Simulation summary

| compound | space group | system | functional | remark | result |
|---|---|---|---|---|---|
| Ti5Si3 (pentatitanium trisilicide) | P63/mcm, no. 193 | In impurity, element-rich limits at μi = μi(pure element) or where a vacancy formation energy reaches zero, other compounds neglected | PBEsol on r2SCAN geometries | not checked against measurements; this route is in doubt | equilibrium interstitial diffusion activation energy Q in the Ti-rich limit, measured from its lowest-energy site 3.78 eV; equilibrium interstitial diffusion activation energy Q in the Si-rich limit, measured from its lowest-energy site 3.45 eV |
| TiSi2 (titanium disilicide) | Fddd, no. 70 | Ir impurity, element-rich limits at μi = μi(pure element) or where a vacancy formation energy reaches zero, other compounds neglected | PBEsol on r2SCAN geometries | not checked against measurements | equilibrium interstitial diffusion activation energy Q in the Ti-rich limit, measured from its lowest-energy site 2.93 eV; equilibrium interstitial diffusion activation energy Q in the Si-rich limit, measured from its lowest-energy site 4.40 eV |
| Nb2N (niobium subnitride) | P-31m, no. 162 | Cd impurity, element-rich limits at μi = μi(pure element) or where a vacancy formation energy reaches zero, other compounds neglected | RPBE on r2SCAN geometries | not checked against measurements | equilibrium interstitial diffusion activation energy Q in the Nb-rich limit, measured from its lowest-energy site 5.74 eV; equilibrium interstitial diffusion activation energy Q in the N-rich limit, measured from its lowest-energy site 6.96 eV |
| IrSi (iridium monosilicide) | Pnma, no. 62 | Sn impurity, element-rich limits at μi = μi(pure element) or where a vacancy formation energy reaches zero, other compounds neglected | optB86b-vdW on r2SCAN geometries | not checked against measurements | equilibrium interstitial diffusion activation energy Q in the Ir-rich limit, measured from its lowest-energy site 4.94 eV; equilibrium interstitial diffusion activation energy Q in the Si-rich limit, measured from its lowest-energy site 4.27 eV |
| W2C (tungsten hemicarbide) | P-31m, no. 162 | Au impurity, element-rich limits at μi = μi(pure element) or where a vacancy formation energy reaches zero, other compounds neglected | optB86b-vdW on r2SCAN geometries | not checked against measurements | equilibrium interstitial diffusion activation energy Q in the W-rich limit, measured from its lowest-energy site 4.61 eV; equilibrium interstitial diffusion activation energy Q in the C-rich limit, measured from its lowest-energy site 4.68 eV |
| MoC (molybdenum monocarbide) | P-6m2, no. 187 | Zn impurity, element-rich limits at μi = μi(pure element) or where a vacancy formation energy reaches zero, other compounds neglected | RPBE on r2SCAN geometries | not checked against measurements | equilibrium interstitial diffusion activation energy Q in the Mo-rich limit, measured from its lowest-energy site 4.48 eV; equilibrium interstitial diffusion activation energy Q in the C-rich limit, measured from its lowest-energy site 4.85 eV |
| WN | Pm-3m | dissolved Rh, rich limits set by the pure elements or spontaneous vacancies, ignoring other compounds | r²SCAN | not checked against measurements | equilibrium interstitial diffusion activation energy Q in the W-rich limit, measured from its lowest-energy site 5.28 eV; equilibrium interstitial diffusion activation energy Q in the N-rich limit, measured from its lowest-energy site 6.24 eV |
| HfB2 | P6/mmm | dissolved Mg, rich limits set by the pure elements or spontaneous vacancies, ignoring other compounds | r²SCAN | not checked against measurements; may not be converged with the cell's size; this route is in doubt | equilibrium interstitial diffusion activation energy Q in the Hf-rich limit, measured from its lowest-energy site 11.34 eV; equilibrium interstitial diffusion activation energy Q in the B-rich limit, measured from its lowest-energy site 14.55 eV |
| ZrSi2 (zirconium disilicide) | Cmcm, no. 63 | Sb impurity, element-rich limits at μi = μi(pure element) or where a vacancy formation energy reaches zero, other compounds neglected | RPBE on r2SCAN geometries | not checked against measurements | equilibrium interstitial diffusion activation energy Q in the Zr-rich limit, measured from its lowest-energy site 6.04 eV; equilibrium interstitial diffusion activation energy Q in the Si-rich limit, measured from its lowest-energy site 5.22 eV |
| Ta (elemental tantalum) | P42/mnm, no. 136 | Li impurity | RPBE on r2SCAN geometries | the same calculation in r2SCAN missed its lab check | equilibrium activation enthalpy of interstitial diffusion, with its most stable site as the zero of energy 2.21 eV |
| Nb4N3 | I4/mmm, no. 139 | Li impurity, element-rich limits at μi = μi(pure element) or where a vacancy formation energy reaches zero, other compounds neglected | optB86b-vdW on r2SCAN geometries | not checked against measurements | equilibrium interstitial diffusion activation energy Q in the Nb-rich limit, measured from its lowest-energy site 4.73 eV; equilibrium interstitial diffusion activation energy Q in the N-rich limit, measured from its lowest-energy site 6.74 eV |
| ZrB2 (zirconium boride) | P6/mmm, no. 191 | Ir impurity, element-rich limits at μi = μi(pure element) or where a vacancy formation energy reaches zero, other compounds neglected | RPBE on r2SCAN geometries | not checked against measurements; may not be converged with the cell's size; this route is in doubt | equilibrium interstitial diffusion activation energy Q in the Zr-rich limit, measured from its lowest-energy site 8.13 eV; equilibrium interstitial diffusion activation energy Q in the B-rich limit, measured from its lowest-energy site 8.84 eV |